Calculated properties

Formula, Symmetry, Method, Theoretical band gap [eV]
lanthanum ditelluride, C2/m, DD-RSH-CAM, 0.9
ordered In0.5Al0.5Pb, P4/mmm, r2SCAN-L, 0.0